r2SCAN meta-GGA gives SnV6O8F6 (C2/m) a shear elastic modulus of 37 GPa and a tensile modulus of 100 GPa.